{"formula": "TaMoN2", "sg": "P-3m1, No. 164", "xc": "MACE-MPA-0 (machine-learned potential)", "ΔH_f [eV atom⁻¹]": -0.66}
{"formula": "PdGeSe3", "sg": "C2/m, No. 12", "xc": "SCAN", "directionally averaged hole effective mass (harmonic mean) [m₀]": 1.140, "median of the energy distribution of optical transitions [eV]": 3.493}
{"formula": "Pd12Au3Sb", "sg": "P4/mmm, No. 123", "case": "gold-site indium (In_Au) (site 1 of 2), 1 out of 6", "xc": "r2SCAN meta-GGA", "density of states N(E) averaged over approximately E_F ± 0.4 eV [states/eV per atom]": 0.876}
{"formula": "TiV2Ir", "sg": "F-43m", "case": "(110) surface, 8.5 Å film", "xc": "r2SCAN meta-GGA", "nearest-neighbor distance averaged over all atoms [Å]": 2.523, "geometric slab thickness excluding atomic radii [Å]": 6.629, "separation of the closest pair of atoms [Å]": 2.449}
{"formula": "BaCuSn", "sg": "C2/m", "case": "(010) surface, 8.7 Å film", "xc": "N12", "E_vac − E_F [eV]": 2.86}
{"formula": "CoAlCl6", "case": "neutral Al vacancy in a sheet, 32-atom cell", "xc": "r2SCAN meta-GGA", "remark": "doubtful: the run may have ended in a false, metastable or unconverged electronic or spin state", "EA [eV]": 7.33}
{"formula": "TaSi3C4", "sg": "P3m1, No. 156", "case": "silicon-site vanadium (site 2 of 3), 1 out of 12", "xc": "MACE-MPA-0 (machine-learned potential)", "ΔE_sub [eV]": 0.76}
{"formula": "SrCaHfBiO6", "sg": "Cm", "xc": "DFT-LDA", "remark": "doubtful: it includes the strain energy of another functional's geometry", "alloy formation enthalpy from the C2/m parent compounds Ca2HfBiO6 and Sr2HfBiO6 [meV/atom]": 3.487}
{"formula": "RuRh2Pt", "sg": "I4/mmm, No. 139", "xc": "PET-OMat-S (machine-learned potential)", "Voigt–Reuss–Hill shear modulus [GPa]": 146.8, "polycrystalline Young's modulus (Hill) [GPa]": 370.9, "elastic stiffness coefficient c11 [GPa]": 405.5, "elastic stiffness coefficient c12 [GPa]": 190.8, "elastic stiffness coefficient c13 [GPa]": 186.9, "elastic stiffness coefficient c33 [GPa]": 407.4}
{"formula": "Au6Ag5Sn", "case": "(010) film, about 9 Å thick ({11-20} on the underlying hexagonal axes)", "xc": "DFT (PBEsol)", "E_vac − E_F [eV]": 4.57}
{"formula": "Nb5Ni4P4", "sg": "P-1, No. 2", "xc": "SCAN+rVV10", "density of states N(E) averaged over approximately E_F ± 0.4 eV [states/eV per atom]": 0.455}
{"formula": "Nb5Mo4Ru", "sg": "P4/mmm, No. 123", "case": "(110)-oriented surface, 6.8 Å thin film", "xc": "r2SCAN meta-GGA", "E_vac − E_F [eV]": 4.64}